{"formula": "NaInSe2", "sg": "I-42d, no. 122", "xc": "AM05+SOC", "remark": "doubtful: it includes the strain energy of another functional's geometry", "formation energy [eV per atom]": -0.8}
{"formula": "HfTiCN", "sg": "P2/m, no. 10", "xc": "PBEsol", "formation energy [eV per atom]": -1.4}
{"formula": "LiZrCu4", "sg": "F-43m", "xc": "HSE06", "formation energy [eV per atom]": -0.1}
{"formula": "Mg2GaSi", "sg": "Amm2, no. 38", "xc": "r2SCAN", "formation energy [eV per atom]": -0.1}
{"formula": "BaCaSi", "sg": "Pnma, no. 62", "xc": "LDA", "formation energy [eV per atom]": -0.5}
{"formula": "BaSn3O4", "sg": "P-62c, no. 190", "xc": "PBEsol+D3(BJ)", "remark": "doubtful: it includes the strain energy of another functional's geometry", "formation energy [eV per atom]": -1.8}
{"formula": "ordered Hf1.5Zr0.5InC", "sg": "P3m1, no. 156", "xc": "BLYP", "formation energy [eV per atom]": -0.7}
{"formula": "BaBe2As2", "sg": "I4/mmm", "xc": "MACE-MPA-0 (machine-learned potential)", "formation energy [eV per atom]": -0.6}
{"formula": "TiCuAl2", "sg": "P4/mmm, no. 123", "xc": "r2SCAN", "formation energy [eV per atom]": -0.4}
{"formula": "ordered In0.5Al1.5NP", "sg": "P3m1, no. 156", "xc": "r2SCAN+SOC", "formation energy [eV per atom]": -0.6}
{"formula": "InAl5P4As2", "sg": "P3m1, no. 156", "xc": "rMS-RPBEl", "formation energy [eV per atom]": -0.5}
{"formula": "In2AlP2Sb", "sg": "P3m1", "xc": "MS-B86bl", "formation energy [eV per atom]": -0.2}
{"formula": "KTlSr2Br6", "sg": "R3, no. 146", "xc": "PBEsol", "formation energy [eV per atom]": -1.9}
{"formula": "ordered Mg0.5Cd0.5S", "sg": "I41/amd, no. 141", "xc": "LDA", "formation energy [eV per atom]": -1.1}
{"formula": "Ti2Pt2NiCuAl2", "sg": "P-4m2, no. 115", "xc": "PBEsol", "formation energy [eV per atom]": -0.8}
{"formula": "AlAsO4 (aluminum arsenate)", "sg": "Cmmm, no. 65", "experimental value": "AlAsO4 (P3121): formation enthalpy -1431.1 kJ/mol, or -2.4721 eV/atom (298.15 K)", "xc": "r2SCAN", "formation energy [eV per atom]": -2.2}
{"formula": "Ti4AsN2S", "sg": "P-6m2, no. 187", "xc": "HSE06", "formation energy [eV per atom]": -1.6}
{"formula": "Hf3Si", "sg": "I4/mmm, no. 139", "xc": "r2SCAN+rVV10", "remark": "doubtful: it includes the strain energy of another functional's geometry", "formation energy [eV per atom]": -0.3}
{"formula": "RbAgF2", "sg": "R-3m, no. 166", "xc": "vdW-DF2", "formation energy [eV per atom]": -2.2}
{"formula": "SrNbP2O8", "sg": "C2/m", "xc": "r2SCAN", "formation energy [eV per atom]": -2.8}
{"formula": "CsAlTe2", "sg": "C2/c, no. 15", "xc": "r2SCAN", "formation energy [eV per atom]": -1.0}
{"formula": "Zn5S2Se3", "sg": "I-4m2", "xc": "r2SCAN", "formation energy [eV per atom]": -0.9}
{"formula": "LiZn2AlO4", "sg": "I-42m", "xc": "HSE06", "formation energy [eV per atom]": -2.2}
{"formula": "Sc3Au2Zn", "sg": "P4/mmm, no. 123", "xc": "PBEsol", "formation energy [eV per atom]": -0.7}
{"formula": "NiPt3Si8", "sg": "Pm-3m", "xc": "r2SCAN", "formation energy [eV per atom]": -0.4}
{"formula": "AgCuIn2SeS3", "sg": "P1, no. 1", "xc": "r2SCAN", "formation energy [eV per atom]": -0.6}
{"formula": "Na2MgZrS4", "sg": "P2/m, no. 10", "xc": "r2SCAN+D3(BJ)", "remark": "doubtful: it includes the strain energy of another functional's geometry", "formation energy [eV per atom]": -1.8}
{"formula": "Ag2ZnSiSe2S2", "sg": "C2", "xc": "rev-vdW-DF2", "formation energy [eV per atom]": -0.5}
{"formula": "BaCaAuAs", "sg": "F-43m", "xc": "WC", "formation energy [eV per atom]": -0.9}
{"formula": "BaTiNb2O8", "sg": "P-3m1", "xc": "PBEsol", "formation energy [eV per atom]": -2.9}
{"formula": "CsLiGeF6", "sg": "P312, no. 149", "xc": "BEEF-vdW", "formation energy [eV per atom]": -2.8}
{"formula": "LuNiAs", "sg": "P63/mmc", "xc": "vdW-DF-cx", "formation energy [eV per atom]": -1.0}